First-principles data

AgCu2GaS4 (#31) (at the lattice parameters of AgCd2GaS4) was studied in DFT-HSE06, where its theoretical band gap equals 0.00 eV.
Within HLE17, ramsdellite-type TiO2 (uniaxial strain ∥ [001]: +2.4%) is found to have a theoretical band gap of 2.57 eV. In experiments on unstrained TiO2 (phase not stated), the band gap is 3.03 eV (0 K, direct).
TaCo2B4 (#71) was studied in DFT-PBEsol, where its lowest optical phonon at the zone centre (negative if imaginary) equals 172.1 cm⁻¹.
Within DFT-r2SCAN, Al6N4PAs (P3m1) is found to have a density of states within about 0.4 eV of the Fermi level of 0.076 states/eV per atom, a shear modulus (Hill average) of 68.52 GPa, a Young's modulus (Hill average) of 176.4 GPa, an elastic constant C11 of 233.4 GPa, an elastic constant C12 of 73.65 GPa and an elastic constant C13 of 94.98 GPa.
Within DFT-HSE06, TlBiCl6 (#166) is found to have a theoretical band gap of 1.83 eV.
Mg2SSe (#122) was studied in PET-OMat-S (machine-learned potential), where its energy of formation equals -1.33 eV per atom.
C4H8N10S8 (P-1) was studied in r²SCAN+D3(BJ) (remark: without LO-TO splitting), where its top optical phonon equals 3375 cm⁻¹.
Within SCAN+rVV10, Ir4AgGa3 (#123) (remark: doubtful: it includes the strain energy of another functional's geometry) is found to have an energy of formation of -0.12 eV per atom.